{"compound": "CuSrGe", "space_group": "#187", "system": "He_i^{0} center, 24-atom host supercell, chemical potentials taken from the elemental phases", "method": "r2SCAN meta-GGA", "ΔEf [eV]": 0.89}
{"compound": "GaMn4CuSe8", "space_group": "#119", "system": "Ga_Mn^{0} center, 28-atom host supercell, chemical potentials taken from the elemental phases", "method": "PET-OMat-S (machine-learned potential)", "ΔEf [eV]": 0.13}
{"compound": "In2LaMg6", "space_group": "#123", "system": "Vac_La^{0} center, 36-atom host supercell, chemical potentials taken from the elemental phases", "method": "r2SCAN meta-GGA", "ΔEf [eV]": 3.44}
{"compound": "MoAs2", "space_group": "#36", "system": "Vac_As^{0} center (5-fold site), in the arsenic-rich limit, using a cell of 36 atoms", "method": "HSE06 hybrid DFT", "remark": "doubtful: it includes the strain energy of another functional's geometry", "ΔEf [eV]": 3.67}
{"compound": "Sc2SbS", "space_group": "#160", "system": "Vac_S^{0} center, 28-atom host supercell, chemical potentials taken from the elemental phases", "method": "MS1", "remark": "doubtful: it includes the strain energy of another functional's geometry", "ΔEf [eV]": 4.50}
{"compound": "Ga2In5P3As4", "space_group": "#8", "system": "Vac_As^{0} center (site 2 of 4), 42-atom host supercell, chemical potentials taken from the elemental phases", "method": "r2SCAN meta-GGA", "remark": "doubtful", "ΔEf [eV]": 2.56}
{"compound": "MnSbTe", "system": "Vac_Mn^{0} center in a sheet, 36-atom host supercell, chemical potentials taken from the elemental phases", "method": "HSE06 hybrid DFT", "remark": "doubtful: it includes the strain energy of another functional's geometry", "ΔEf [eV]": 5.17}
{"compound": "SnAl3Nb12", "space_group": "#47", "system": "Al_Nb^{0} center (site 2 of 5), 32-atom host supercell, chemical potentials taken from the elemental phases", "method": "DFT (PBEsol)", "ΔEf [eV]": -0.24}
{"compound": "AuY4AsSe2", "space_group": "#10", "system": "Vac_Au^{0} center, 32-atom host supercell, chemical potentials taken from the elemental phases", "method": "r2SCAN meta-GGA", "ΔEf [eV]": 1.86}
{"compound": "Mn3AuN", "space_group": "Pm-3m", "system": "neutral B interstitial, 35-atom cell, from the pure elements", "method": "r2SCAN meta-GGA", "remark": "not the ground state", "ΔEf [eV]": 1.48}
{"compound": "Ga2Al2P3Sb", "space_group": "C2", "system": "neutral Sb-on-Al antisite, 32-atom cell, from the pure elements", "method": "WC", "remark": "doubtful: it includes the strain energy of another functional's geometry", "ΔEf [eV]": 2.46}
{"compound": "Rh2Sr2GeSi", "space_group": "#99", "system": "Vac_Sr^{0} center (next to 4 Rh and 4 Si), 24-atom host supercell, chemical potentials taken from the elemental phases", "method": "optB88-vdW", "remark": "doubtful: it includes the strain energy of another functional's geometry", "ΔEf [eV]": 2.57}
{"compound": "InAuSc", "space_group": "#189", "system": "Vac_Au^{0} center (next to 6 In and 3 Sc), 27-atom host supercell, chemical potentials taken from the elemental phases", "method": "HSE06 hybrid DFT", "remark": "doubtful: it includes the strain energy of another functional's geometry", "ΔEf [eV]": 1.08}
{"compound": "YCuMnGe2", "space_group": "I-4m2", "system": "neutral Ge-on-Mn antisite, 25-atom cell, from the pure elements", "method": "HSE06 hybrid DFT", "remark": "doubtful: it includes the strain energy of another functional's geometry", "ΔEf [eV]": 1.78}
{"compound": "HfSnO4", "space_group": "I-4m2", "system": "neutral Hf vacancy, 30-atom cell, from the pure elements", "method": "MACE-MPA-0+D3(BJ) (machine-learned potential)", "ΔEf [eV]": 17.26}
{"compound": "CuNiSr2As2", "space_group": "#187", "system": "Vac_As^{0} center (next to 3 Ni), 24-atom host supercell, chemical potentials taken from the elemental phases", "method": "HSE06 hybrid DFT", "remark": "doubtful: it includes the strain energy of another functional's geometry", "ΔEf [eV]": 3.66}
{"compound": "CuPdMgO4", "space_group": "#74", "system": "Mg_Pd^{0} center, 28-atom host supercell, chemical potentials taken from the elemental phases", "method": "HSE06 hybrid DFT", "remark": "doubtful: it includes the strain energy of another functional's geometry", "ΔEf [eV]": -2.32}
{"compound": "BiSc4Se3", "space_group": "#47", "system": "Vac_Se^{0} center (site 1 of 2), 32-atom host supercell, chemical potentials taken from the elemental phases", "method": "r2SCAN meta-GGA", "ΔEf [eV]": 4.31}
{"compound": "AlIn4As4Sb", "space_group": "#119", "system": "Al_As^{0} center (next to 4 In), 30-atom host supercell, chemical potentials taken from the elemental phases", "method": "HSE06 hybrid DFT", "remark": "doubtful: it includes the strain energy of another functional's geometry", "ΔEf [eV]": 2.87}
{"compound": "SnZnO3", "space_group": "#155", "system": "Zn_i^{0} center, 40-atom host supercell, chemical potentials taken from the elemental phases", "method": "N12", "remark": "doubtful: it includes the strain energy of another functional's geometry", "ΔEf [eV]": 2.87}
{"compound": "Sn4Ge11Si", "space_group": "#156", "system": "Vac_Ge^{0} center (site 1 of 11), 48-atom host supercell, chemical potentials taken from the elemental phases", "method": "PET-MAD-S 1.6 (machine-learned potential)", "ΔEf [eV]": 2.92}
{"compound": "CuIrCa2N", "space_group": "#123", "system": "B_i^{0} center, 30-atom host supercell, chemical potentials taken from the elemental phases", "method": "r2SCAN+SOC", "remark": "doubtful: it includes the strain energy of another functional's geometry", "ΔEf [eV]": 0.66}
{"compound": "Nb3ZrCN3", "space_group": "#156", "system": "Vac_C^{0} center, 32-atom host supercell, chemical potentials taken from the elemental phases", "method": "r2SCAN meta-GGA", "ΔEf [eV]": 1.58}
{"compound": "TiSi3C4", "space_group": "#38", "system": "Vac_Si^{0} center (site 1 of 2), 64-atom host supercell, chemical potentials taken from the elemental phases", "method": "r2SCAN meta-GGA", "ΔEf [eV]": 4.92}